Compound, Symmetry, Case, Theory, Remark, Result
AuNiP, "P4/nmm, #129", -, DFT-LDA, -, mean atomic volume 13.6 Å³ per atom
Co3Cu3Sn2, "Pmmm, #47", +2% [010] uniaxial strain, DFT (PBEsol), -, "density of electronic states g(E) within roughly 0.2 eV on either side of the Fermi level 1.013 states/eV per atom; spin polarization near EF -46.11 %; largest single-site spin moment (m_max) 0.930 μ_B; energy difference ΔE with respect to the unstrained lattice 1.814 meV per atom; uniaxial stress (+ tensile, − compressive) 1.993 GPa"
LaScAg2Cd2Sb4, "P3m1, #156", -, r2SCAN meta-GGA, -, calculated VBM–CBM gap 0.22 eV
Co2Pt3Ni2, I4mm, -, DFT (PBEsol), -, length of lattice vector a 2.656 Å; c 24.94 Å; D_calc 15.49 g/cm^3; mean nearest-neighbour distance 2.531 Å
A15 V3Au, -, -, optB86b-vdW, doubtful: it includes the strain energy of another functional's geometry, ΔHf -0.06 eV atom⁻¹
Nb3Co3GeSi2, "P-6, #174", -, DFT (PBEsol), -, magnetic moment 0.10 μB/atom
PuCl3, P63/mmc, -, DFT (PBEsol), without LO-TO splitting, maximum zone-center phonon frequency (no LO-TO splitting) 274 cm-1
Rb2SnSe2O8, "R-3m, #166", -, HSE06 hybrid DFT, -, calculated VBM–CBM gap 4.44 eV
Fe4Co2PdNi, P4mm, at 2 GPa, DFT-LDA, -, calculated VBM–CBM gap 0.00 eV
Zr2MoC2, "P-6m2, #187", in the unit cell of Ti2MoC2, DFT-LDA, -, density of electronic states g(E) within roughly 0.2 eV on either side of the Fermi level 0.308 states/eV per atom
RbIn3I4, Cmmm, -, vdW-DF3-opt1, -, calculated min. direct gap 1.351 eV
WMo3S4Se2Te2, "P3m1, #156", -, r2SCAN+D3(BJ), -, mean atomic volume 20.2 Å³ per atom